VAsO4F in P2_12_12_1 / r2SCAN+U+rVV10 / density 3.45 g/cm³ / energy above competing phases 68 meV/atom
Ag2MgHfO4 in Pnnm / DFT-r2SCAN / formation energy -2.2 eV/atom
SrMnGe in P4/nmm / DFT-r2SCAN / density 4.75 g/cm³ / energy above competing phases 83 meV/atom / cohesive energy 3.46 eV/atom / states at Fermi level 0.15 per eV per atom
LiSr3OsO6 in C2/c / DFT-r2SCAN / formation energy -2.4 eV/atom